Simulation summary

HSE06 ΔSCF on r2SCAN+rVV10 geometries predicts that a surface O atom (bonded to Si, and to Hf of the adsorbate; 0.1 Å above the adsorbate-free surface's top heavy atom) beside the adsorbed product of the step HfCl4 → HfCl3* + Cl* on bare α-quartz SiO2(0001), closed by siloxane bridges (adsorbed at an areal density of 0.70/nm²) (remark: its lab check passed, but had no case like this; the product may have lower forms) has an O 1s core-level binding energy (CLBE, from the surface's pre-adsorption vacuum level, aligned to one measured peak) of 536.80 eV and an O 1s binding energy shift relative to the substrate peak of -1.50 eV.
PBEsol ΔSCF on r2SCAN+rVV10 geometries gives a surface O atom (bonded to Hf, and to C of the adsorbate; 0.2 Å above the adsorbate-free surface's top heavy atom) beside intact adsorbed hexafluoroacetylacetone (enol) on HfO2(001) (monoclinic, clean surface) (adsorbed at an areal density of 0.95/nm²) (remark: its lab check passed, but had no case like this; the surface is metastable, as it has a lower form; at best metastable, as a reacted form is lower; a bond of the surface opens) an O 1s core-level binding energy (CLBE, from the surface's pre-adsorption vacuum level, aligned to one measured peak) of 537.09 eV and an O 1s binding energy shift relative to the substrate peak of 0.91 eV.
r2SCAN ΔSCF on r2SCAN+rVV10 geometries gives a surface O atom (bonded to H and 2 Al, and to Ti of the adsorbate; donating 2 H bonds to O; 0.2 Å above the adsorbate-free surface's top heavy atom) beside intact adsorbed Ti(OMe)4 on hydroxylated α-Al2O3(0001), with 15.3 bridging OH per nm² (coverage 0.73 per nm²) (remark: its lab check passed, but had no case like this) an O 1s core-level binding energy (CLBE, from the surface's pre-adsorption vacuum level, aligned to one measured peak) of 535.88 eV, an O 1s binding energy shift relative to the substrate peak of 1.64 eV, a ΔBE_initial(O 1s) vs. substrate peak of 1.37 eV and a relaxation contribution to the O 1s chemical shift with respect to the substrate peak of 0.27 eV.